formula & symmetry & system & method & remark & result \\
\hline
ordered Mo$_{0.75}$W$_{0.25}$Si$_2$(010) & Immm & 3.9 Å slab & rSCAN & doubtful: it includes the strain energy of another functional's geometry & specific surface energy 2.4 J/m^2 \\
BeGeAs2 & R3m & (11-20) surface, 7.7 Å film & PBEsol & - & ionization potential 5.0 eV \\
TiSiO4 & P21 & - & PBEsol & - & minimum nearest-neighbour distance 1.625 Å \\
ordered AlAs$_{0.5}$Sb$_{0.5}$ & P$\bar{4}$m2 & Te on the As site, 1 out of 8 & PBE & - & ΔE$_{sub}$ 1.0 eV \\
AgAl3 & Cmmm & neutral Al vacancy (next to 2 Ag and 10 Al), 32-atom cell & revPBE+D3(BJ) & - & D(E) averaged from about 0.4 eV below to about 0.4 eV above E$_F$ 0.366 states/eV per atom \\
SrCaTiMnO6 & Pmmm & - & PBEsol & - & ρ 4.912 g/cc; mean nearest-neighbour (NN) spacing 2.043 Å; a-axis lattice constant 3.827 Å; cell length b 5.364 Å; unit-cell parameter c 5.376 Å; average distance d$_{avg}$ from Sr to the 12 nearest atoms 2.702 Å \\
AlInGa₄As₆ & C222 & - & PBE+D3 & - & hole effective mass (harmonic mean over directions) 0.060 m_0; ΔH$_{mix}$ relative to InGa$_2$As$_3$ (I$\bar{4}$m2) and AlGa$_2$As$_3$ (I$\bar{4}$m2) -0.343 meV atom⁻¹ \\
tungsten sulfide (WS$_3$) & P4/ncc & - & HSE06 & - & theoretical VBM–CBM gap 1.3 eV \\